Computed values

| crystal | symmetry | system | theory | average nearest-neighbor distance [angstrom] | slab thickness between the outermost nuclei [angstrom] | shortest interatomic distance [angstrom] |
|---|---|---|---|---|---|---|
| Mg3RhPt2 | P-3m1 | (10-10) surface, 3.8 Å film | r²SCAN | 2.531 | 3.660 | 2.461 |